Task: estimate the BEEF-vdW result for the (010) face of VMoAs4 [Cm, #8] (4.9 Å thick).
Answer: electronic density of states near the Fermi level (within about 0.2 eV) 0.694 states/eV per atom

Task: estimate the DFT-PBEsol result for the (10-10) face of MAX-phase V2GaC (7.5 Å thick).
Answer: electronic density of states near the Fermi level (within about 0.2 eV) 0.845 states/eV per atom

Q: What does DFT-HSE06 give for the (010) surface of MgPtPd4 [Cmmm] (5.8 Å film)?
A: The electronic density of states near the Fermi level (within about 0.2 eV) is 0.728 states/eV per atom.

Q: What does r2SCAN+rVV10 give for the (110) face of full-Heusler MnPd2Sn (8.9 Å thick)?
A: The electronic density of states near the Fermi level (within about 0.2 eV) is 0.444 states/eV per atom and the largest atomic spin magnetic moment is 4.470 μ_B.

Task: estimate the r2SCAN+rVV10 result for a two-dimensional structure of WTe2 [Pmn21, #31] (2 monolayers).
Answer: electronic density of states near the Fermi level (within about 0.2 eV) 0.147 states/eV per atom

Q: What does LDA (VWN) give for a two-dimensional structure of Ga2S2Te [R-3m, #166] (1-layer slab)?
A: The electronic density of states near the Fermi level (within about 0.2 eV) is 0.253 states/eV per atom.

Task: estimate the DFT-r2SCAN result for the (100) face of Ca2Pt2In [C2/c, #15] (9.7 Å thick).
Answer: electronic density of states near the Fermi level (within about 0.2 eV) 0.485 states/eV per atom

Q: What does mTASK give for the (10-10) face of W6Ag [R-3, #148] (10.3 Å thick)?
A: The electronic density of states near the Fermi level (within about 0.2 eV) is 0.597 states/eV per atom.

Task: estimate the DFT-r2SCAN result for the (101) face of RhCu2Al3 [P4/mmm, #123] (11.4 Å thick).
Answer: electronic density of states near the Fermi level (within about 0.2 eV) 0.296 states/eV per atom

Q: What does r2SCAN+rVV10 give for the (110) face of Ta4Mn [I4/m, #87] (15.3 Å thick)?
A: The electronic density of states near the Fermi level (within about 0.2 eV) is 0.789 states/eV per atom.

Task: estimate the DFT-r2SCAN result for the (100) face of Y4AsTe3 [I4/mmm, #139] (15.0 Å thick).
Answer: electronic density of states near the Fermi level (within about 0.2 eV) 0.440 states/eV per atom

Task: estimate the DFT-HSE06 result for Mg3La3AuIn2 [P-62m, #189].
Answer: electronic density of states near the Fermi level (within about 0.2 eV) 0.616 states/eV per atom